DFT results

formula	space group	system	functional	result
magnesium zirconium nitride (MgZrN2)	Pnma	(001)-oriented surface, 11.1 Å thick layer	LDA	theoretical smallest direct gap 1.743 eV
intermetallic Ir3PtAl4	P4/mmm	-	MVS	D(E) averaged from about 0.4 eV below to about 0.4 eV above EF 0.155 states/eV per atom